DFT results

Formula	Functional	Remark	Result
TlSe(211) [I4/mcm] with a HoTl(110) [Pm-3m] overlayer	r2SCAN+rVV10 with HSE06 band edges	this method failed a lab check: a barrier's change between two metals on one substrate; 4f levels left out	electron barrier -0.0729 eV; hole barrier 0.596 eV
ScF3(100) [Pm-3m] with a PaAs2(001) [P4/nmm] overlayer	r2SCAN+rVV10 with HSE06 band edges	this method failed a lab check: a barrier's change between two metals on one substrate	electron barrier 2.59 eV; hole barrier 6.20 eV
Ru on top of Ga2AsP(110)	r2SCAN with HSE06 band edges	this method failed a lab check: a barrier's change between two contacts on one III–V crystal; this method failed a lab check: a barrier's change between two nitrides or other such compounds on Si or Ge	electron barrier 0.886 eV; hole barrier 0.921 eV
Sr3BiN(100) [Pm-3m] with an YNi2(100) [Fd-3m] overlayer, lattice match 2	r2SCAN+rVV10 with HSE06 band edges	this method failed a lab check: a barrier's change between two metals on one substrate	electron barrier 0.644 eV
Sr2GeSe4(010) [Ama2] with a TaAs2(100) [C2/m] overlayer	r2SCAN+rVV10 with HSE06 band edges	this method failed a lab check: a barrier's change between two metals on one substrate	electron barrier 1.42 eV; hole barrier 1.21 eV
ZnSe(110) [F-43m] with a BaAg2(011) [Imma] overlayer	r2SCAN+rVV10 with HSE06 band edges	this method failed a lab check: a barrier's change between two metals on one substrate	electron barrier 0.990 eV; hole barrier 1.35 eV
Mg3Nb6O11(11-20) [P-3m1] with a W(110) [Pm-3n] overlayer	r2SCAN+rVV10 with HSE06 band edges	this method failed a lab check: a barrier's change between two metals on one substrate	electron barrier 0.462 eV; hole barrier 0.720 eV
1L WSSe (S side down) supported on TaC(100)	r2SCAN+rVV10 with HSE06 band edges	this method failed a lab check: a barrier's change between two contacts, against spectra	electron barrier 0.185 eV; hole barrier 1.74 eV